{"formula": "Σ3(111) twin boundary in W with H occupying interstitial position 1", "xc": "r2SCAN (on a learned potential's structure, grain ang: 16, mesh ang: 32, relaxed ang: 11)", "E_seg per defect [eV]": -1.12, "specific grain-boundary energy [J/m2]": 1.54}
{"formula": "Σ17(530) boundary in copper whose interstice 1 is occupied by oxygen", "xc": "PET-MAD (a learned potential)", "E_seg per defect [eV]": -1.18, "excess volume per unit grain boundary area [Å]": 0.401}